First-principles data

one adsorbed N atom on an Cu(100) substrate; RPBE (remark: not checked against measurements); E$_{ads}$ (vs. isolated atom, negative = bound) -4.186 eV